Simulation summary

compound; symmetry; system; theory; remark; result
gaseous Cr(C2H4)(CO)5⁻; -; doublet, in loosely held pieces, anion of: pentacarbonyl(ethylene)chromium; ωB97X-D3(BJ); -; minimum interatomic separation between Cr and C 1.815 Å
heavily iodine-doped β-Ga2O3 (C2/m) with dopants occupying 5.56% of the oxygen sites (3.2×10²¹ atoms/cm³); -; supercell with periodic neutral dopants, site neighbouring 3 Ga with 1 at tetrahedral sites, lattice constants from r2SCAN for the undoped host, no spin-orbit; TASK on r²SCAN geometries; "the same calculation in HSE06 missed its lab check; the mass is rough, as the band is strongly mixed"; "optical effective mass of the conduction electrons 0.684 m_e; unscreened Drude plasma energy 2.53 eV"
fifth transition state in the aqueous cleavage of the Si-N bond of Si(OSiH3)(NH2)2-NHSiH3 (a cluster model of silicon oxynitride) by HF with H3PO4; -; "3 further explicit waters, etchant at 1 mol/L, its parts already together, associative path; at this point: Si-N breaks"; B3LYP-D4/C-PCM; -; "Si–N distance to the leaving group 3.131 Å; imag. freq. (abs. value) 49 cm^-1"
Si(111)-H surface (one H on each top Si atom) at an adsorbed HF coverage of 5.2 per nm²; -; lateral cell area of 1.15 nm²; r²SCAN+rVV10; "a rebuilt layer, which a real surface needn't reach; from a provisional projection"; "mean Si–Si back-bond ICOHP before modification (intact bonds, lifted surface Si bonded to 3 added F) -5.55 eV; mean ICOHP of unbroken backbonds to Si after surface modification (lifted surface Si bound to 3 of the added F atoms) -6.05 eV"
perovskite (SrTiO3)_8 containing 2 Sr-site Na and 2 Ti-site Nb; -; single SQS, zero stress, space group P1, pseudocubic axes with a ≤ b ≤ c; r²SCAN+rVV10; "not checked against measurements; functionals give different space groups; the cell is polar, so this may be a frozen ferroelectric's response; omits the quantum motion that keeps real SrTiO3 non-polar; includes local shifts around the defects"; ionic polarization calculated from formal charges 15.5 μC/cm²
amorphous SiO2 surface carrying 4.1 × 10¹⁴ OH/cm²; -; gain peak (mostly the antisymmetric deformation of CH3 bonded to Si) in the infrared difference spectrum (after less before, reacting groups only, field normal to the surface, 20 cm-1 line width) of the step O-H* + SiMe3(OMe) → O-SiMe2(OMe)* + CH4, lateral cell size 1.5 nm²; r²SCAN+rVV10; "not checked against measurements; one small patch, and a learned potential made the glass; the product may have lower forms"; IR intensity gain per cell, expressed as a single line of equal peak height 6.2 km/mol
a-InGaZnO (In:Ga:Zn = 3:2:1); -; "H atom (neighbours In at 1.84 Å (which has 4 O), In at 1.95 Å (5 O); nearest O at 2.53 and 2.68 Å) at an O vacancy holding one H (charge -1; as H on metal; the missing O was bonded to 4 In; nearest metals In at 1.9 Å, In at 2.1 Å, In at 2.4 Å, In at 2.9 Å and Ga at 3.5 Å)"; r2SCAN; "such values missed their lab check, which had only other elements; a learned potential made the glass; it may ionize in a larger cell; metals trap two of the electrons, and in HSE06 such forms are almost never as stable as charge +1"; "²H C_Q 0.057 MHz; EFG asymmetry parameter η 0.21"
a-Sn-Zn-O (Sn:Zn = 1:2) containing an H_i defect; -; -; HSE06; "a learned potential made the glass; not checked against measurements; leaves out levels buried in the valence band; some of its traps are shallow in r2SCAN, and may ionise in a larger cell"; site-to-site scatter (1σ) of the occupied KS defect level, charge state -1, hydroxyl and two trapped electrons 0.37 eV
surface reaction HCl(a) → Cl(a) + H(a) over Si-terminated TaSi2(10-12) precovered by Si at 5.9 per nm²; -; simulation cell of 1.53 nm² in the surface plane; harmonic transition-state theory on rev-vdW-DF2; "this method missed its lab check on clean surfaces' barriers; the search may have missed a lower arrangement of the layer"; "200 °C forward rate constant, log10(k/s⁻¹) 11.0; 300 °C forward rate constant, log10(k/s⁻¹) 11.1; 400 °C forward rate constant, log10(k/s⁻¹) 11.1; log10 of the reverse rate coefficient in s⁻¹ per surface site at 300 °C, for unit coverages of the reacting species 2.1; log₁₀ of the surface reaction probability per collision from the gas phase at 300 °C -0.6"
polar orthorhombic Pca21 phase of HfO2 codoped with nitrogen on 1.56% and fluorine on 1.56% of the anion sites; -; stress-free Hf32O62NF supercell, lowest-barrier unconstrained polarization reversal pathway found in 32 f.u.; PBEsol; not checked against measurements; switching barrier Eb 57.6 meV per formula unit
MgZnSe2; P-4m2; interstitial As, an ordered alloy; r²SCAN+rVV10; -; "net atomic charge of As from Bader analysis, defect charge state +1 0.02 e; net atomic charge of As from Bader analysis, defect charge state 0 -0.45 e; net atomic charge of As from Bader analysis, defect charge state -1 -0.94 e"
a Ge vacancy near the interface of SiO2 on relaxed Si0.25Ge0.75(001); -; 9.0 Å into the Si0.25Ge0.75 from interface 2, at a site bonded to 3 Ge + 1 Si; HISS; "one site in one model; not converged with the cell's size; the same calculation in HSE06 missed its lab check"; Fermi level position above the Si0.25Ge0.75 VBM where the stable charge state changes between -2 and -3 1.05 eV